formula & symmetry & case & functional & remark & result \\
\hline
Zr3Se2Te4 & P-3m1 & - & r²SCAN+D3(BJ) & - & lattice parameter along the a axis 3.906 Å; lattice parameter c 19.74 Å \\
HgSbP & P3m1 & - & DFT-PBEsol & - & bulk modulus K 50 GPa \\
TiPd & P21/m & (010) surface, 6.8 Å film & MS-PBEl & - & work function 4.04 eV \\
tetragonal LaAg4Al2(100) slab & I4/mmm & 3.5 Å thick & r²SCAN+SOC & doubtful & electronic density of states near the Fermi level (within about 0.2 eV) 0.547 states/eV per atom \\